Simulation summary

r²SCAN molecular dynamics gives the recoil ejection of NH from the surface of initially bare β-Si3N4(10-10), then modified (added HF: 0.8 per nm²) (kick along the outward normal to the group NH as a whole, which has 2 N-Si bonds to the surface and whose N lies 2.06 Å below the highest atom, 1.32 nm² cell at 0 K, one trajectory after a recoil of 9.198 eV) an outward z-displacement of NH at time 91.62 fs of 3.51 angstrom.